Calculated properties

| Formula | System | Method | Remark | Result |
|---|---|---|---|---|
| reaction Ti(CH3C(CH3)O)* → Ti* + CH3C(CH3)O* on Si-terminated C49-TiSi2(021) (axes a < c < b) | - | harmonic transition-state theory on rev-vdW-DF2 | this method missed its lab check on barriers; the saddle has no imaginary mode on a rigid slab | log10 of the forward rate constant in s⁻¹ at 200 °C -1.5; log10 of the forward rate constant in s⁻¹ at 300 °C 0.9; log10 of the forward rate constant in s⁻¹ at 400 °C 2.6 |
| HfO₂ in the monoclinic P21/c phase | pinned to the (111) surface mesh of the polar phase at -3% biaxial strain, own lowest-energy film orientation | r²SCAN+rVV10 | the monoclinic phase is strongly distorted | cell volume normalized per cation site 33.76 Å³; mean biaxial stress (tension positive) -6.7 GPa |